Calculated properties

Compound  Symmetry  Case  Functional  Calculated minimum direct band gap [eV]
ordered Sn0.5Si0.5O2  P63  -3% biaxial strain in the (0001) plane  DFT-HSE06  4.877
BaSrZrSnO6  I-4  -  HSE06@PBE  5.604